We ran r²SCAN on Ir interstitial in amorphous SiBCN with an H content of 8% (charge 0, mean over cells) (remark: the glass is a bond-switching model; the guest binds to a flaw of the glass in some cells; charge or spin leaves the guest in some cells) and found that its Bader charge on the iridium (Ir) atom before migration is -0.63 e, its total magnetic moment in the initial state of migration is 1 μB, its d_min(Ir–X), X = any atom, migration initial state is 2.03 angstrom and its E_strain(IS) of the amorphous host, migration is 0.91 eV.

We ran r²SCAN on the Ir(Ni) defect in orthorhombic Ni₂Si (space group Pnma, no. 62) (the lowest of the inequivalent sites) and found that its Ir Bader charge is -1.27 e, its local magnetic moment on Ir is 0 μB, its relaxation volume ΔV_rel is 5.1 Å³, its closest Ir-Si contact is 2.38 angstrom and its closest Ir-Ni contact is 2.61 angstrom.

When an Ir-atom interstitial in amorphous SiCN:H film material with hydrogen concentration of 21 at.% (charge -1, mean over cells' lowest sites) is calculated with r²SCAN (remark: the glass is a bond-switching model; the guest binds to a flaw of the glass in some cells), the q_Bader(Ir) is -1.42 e and the total magnetic moment is 0.0 μB.

We ran r²SCAN on the Irᵢ defect in 4H-SiC (space group P6₃mc, no. 186) (4H polytype, charge +1, atom: Ir with 3 C at 1.83 to 2.16 Å and 4 Si at 2.18 to 2.46 Å, part of the defect) and found that its ground-state q_Bader(Ir) is -0.92 e.

When an added Ir atom in a-Nb₂O₅ (charge +3, mean over cells) is calculated with r²SCAN (remark: a learned potential made the glass; a saddle is unconfirmed), the Ir Bader charge, transition-state configuration of migration is 1.48 e, the saddle-point net spin moment for migration is 0.0 μB, the nearest-neighbour distance of Ir at the migration saddle point is 1.95 angstrom and the host strain energy at the saddle point of the hop is 4.65 eV.

When vacancy-mediated Ir diffusion in cubic RuAl (space group Pm3̄m, no. 221) (on Al's site, paired with a vacancy of Al) is calculated with r²SCAN, the Bader charge on Ir at the saddle point is -0.47 e, the μ(Ir) at the transition state is 0.87 μB, the relaxation volume at the saddle point is 3.8 Å³, the closest Ir-Ru contact in the saddle-point configuration is 2.54 angstrom and the closest Ir-Al contact in the saddle-point configuration is 2.97 angstrom.

We ran r²SCAN on the Ir(Rh) defect in orthorhombic RhSi (space group Pnma, no. 62) and found that its Ir Bader charge is -1.38 e, its local magnetic moment on Ir is 0 μB, its relaxation volume ΔV_rel is 0.6 Å³, its closest Ir-Si contact is 2.42 angstrom and its closest Ir-Rh contact is 2.84 angstrom.